Simulation summary

orthorhombic SnSi4Ge5 (space group #44), shear strain of +4.5% between the [001] and [100] directions / MACE-MPA-0 (machine-learned potential) / energy relative to the unstrained structure: 6.516 meV per atom / shear stress: 2.015 GPa
Sc2Ge2Se5, ultrathin sheet, in-plane strain: +2%, biaxial / PET-OMAD-S (machine-learned potential) / energy relative to the unstrained structure: 5.169 meV per atom / average in-plane stress (tensile positive): 2.778 N/m